When NaBa3Ge5 (Fdd2) is calculated with HSE06, the mass density is 5.11 g/cm³ and the decomposition energy (negative if stable) is 82 meV atom⁻¹. We ran r2SCAN on CrBrCl2 (Cmcm) and found that its mass density is 3.10 g/cm³, its decomposition energy (negative if stable) is 30 meV atom⁻¹ and its cohesive energy of the solid is 3.21 eV atom⁻¹. When BeAl2Ge2As4 (P-4) is calculated with r2SCAN+rVV10, the mass density is 4.39 g/cm³, the decomposition energy (negative if stable) is 21 meV atom⁻¹ and the cohesive energy of the solid is 3.88 eV atom⁻¹. We ran r2SCAN on Mo2(BO3)F3 (R32) and found that its mass density is 5.05 g/cm³, its decomposition energy (negative if stable) is 41 meV atom⁻¹ and its cohesive energy of the solid is 5.53 eV atom⁻¹. We ran r2SCAN on Al$_{4}$GeC$_{2}$ (No. 63) and found that its mass density is 2.96 g/cm³, its decomposition energy (negative if stable) is 120 meV atom⁻¹ and its cohesive energy of the solid is 4.81 eV atom⁻¹. When YNiRuIrPdZn (No. 8) is calculated with r2SCAN, the mass density is 11.07 g/cm³, the decomposition energy (negative if stable) is 72 meV atom⁻¹, the cohesive energy of the solid is 5.10 eV atom⁻¹ and the electronic DOS g(E$_{F}$) is 0.60 per eV per atom. We ran r2SCAN on LaTa$_{2}$NbN$_{6}$ (No. 14) and found that its mass density is 8.60 g/cm³, its decomposition energy (negative if stable) is 1 meV atom⁻¹ and its cohesive energy of the solid is 6.85 eV atom⁻¹. We ran r2SCAN+rVV10 on BiPd$_{2}$ZrS$_{6}$ (No. 6) and found that its mass density is 5.41 g/cm³, its decomposition energy (negative if stable) is 63 meV atom⁻¹ and its cohesive energy of the solid is 4.38 eV atom⁻¹. We ran r2SCAN+rVV10 on MnAuNbS4 (P2/m) and found that its mass density is 4.98 g/cm³, its decomposition energy (negative if stable) is 127 meV atom⁻¹, its cohesive energy of the solid is 4.53 eV atom⁻¹ and its electronic DOS g(E$_{F}$) is 0.28 per eV per atom. When Nb2V3Sb4 (C2/m) is calculated with r2SCAN, the mass density is 7.52 g/cm³, the decomposition energy (negative if stable) is 59 meV atom⁻¹, the cohesive energy of the solid is 4.37 eV atom⁻¹ and the electronic DOS g(E$_{F}$) is 0.46 per eV per atom. We ran r2SCAN on VCo8Al7 (Pm-3m) and found that its mass density is 6.41 g/cm³, its decomposition energy (negative if stable) is 10 meV atom⁻¹, its cohesive energy of the solid is 4.73 eV atom⁻¹ and its electronic DOS g(E$_{F}$) is 0.32 per eV per atom. We ran r2SCAN+U on BaYNiO$_{4}$ (No. 47) and found that its mass density is 6.28 g/cm³, its decomposition energy (negative if stable) is 58 meV atom⁻¹ and its electronic DOS g(E$_{F}$) is 0.14 per eV per atom. We ran r2SCAN+rVV10 on TiCu$_{4}$As$_{2}$P$_{2}$ (No. 156) and found that its mass density is 6.20 g/cm³, its decomposition energy (negative if stable) is 27 meV atom⁻¹, its cohesive energy of the solid is 4.16 eV atom⁻¹ and its electronic DOS g(E$_{F}$) is 0.28 per eV per atom. When NaNbO$_{3}$ (No. 15) is calculated with r2SCAN, the mass density is 3.84 g/cm³, the decomposition energy (negative if stable) is 101 meV atom⁻¹ and the cohesive energy of the solid is 5.85 eV atom⁻¹. Measurements on NaNbO3 (orthorhombic, Pbcm) find a density of 4.55 g/cm³. We ran r2SCAN+U+rVV10 on FeSnSe$_{2}$O$_{6}$ (No. 2) and found that its mass density is 5.02 g/cm³ and its decomposition energy (negative if stable) is 66 meV atom⁻¹. When BiTiO$_{3}$ (No. 99) is calculated with r2SCAN+U+rVV10, the mass density is 7.48 g/cm³, the decomposition energy (negative if stable) is 216 meV atom⁻¹ and the electronic DOS g(E$_{F}$) is 0.09 per eV per atom. When CrMn$_{4}$C$_{3}$ (No. 63) is calculated with PBEsol, the mass density is 7.42 g/cm³, the decomposition energy (negative if stable) is 115 meV atom⁻¹ and the electronic DOS g(E$_{F}$) is 0.95 per eV per atom. We ran r2SCAN+rVV10 on CuAg2SbO4 (P2_1/c) and found that its mass density is 7.75 g/cm³, its decomposition energy (negative if stable) is 61 meV atom⁻¹ and its cohesive energy of the solid is 3.97 eV atom⁻¹. We ran r2SCAN on Cs$_{2}$Au$_{3}$ (No. 71) and found that its mass density is 8.96 g/cm³, its decomposition energy (negative if stable) is -1 meV atom⁻¹, its cohesive energy of the solid is 2.67 eV atom⁻¹ and its electronic DOS g(E$_{F}$) is 0.20 per eV per atom. We ran r2SCAN on ScNbVMn$_{3}$ (No. 186) and found that its mass density is 6.42 g/cm³, its decomposition energy (negative if stable) is 82 meV atom⁻¹, its cohesive energy of the solid is 4.20 eV atom⁻¹ and its electronic DOS g(E$_{F}$) is 0.74 per eV per atom. We ran r2SCAN+rVV10 on ArSe2 (P6/mmm) and found that its mass density is 2.46 g/cm³, its decomposition energy (negative if stable) is 181 meV atom⁻¹, its cohesive energy of the solid is 1.66 eV atom⁻¹ and its electronic DOS g(E$_{F}$) is 0.01 per eV per atom. When Fe$_{8}$NiPt$_{7}$ (No. 123) is calculated with r2SCAN, the mass density is 14.28 g/cm³, the decomposition energy (negative if stable) is 5 meV atom⁻¹, the cohesive energy of the solid is 5.42 eV atom⁻¹ and the electronic DOS g(E$_{F}$) is 0.56 per eV per atom. We ran r2SCAN on ZnWSiN$_{4}$ (No. 7) and found that its mass density is 6.06 g/cm³, its decomposition energy (negative if stable) is 145 meV atom⁻¹ and its cohesive energy of the solid is 5.36 eV atom⁻¹. We ran r2SCAN on Au2AgGa (I-4) and found that its mass density is 13.49 g/cm³, its decomposition energy (negative if stable) is 39 meV atom⁻¹, its cohesive energy of the solid is 3.25 eV atom⁻¹ and its electronic DOS g(E$_{F}$) is 0.32 per eV per atom.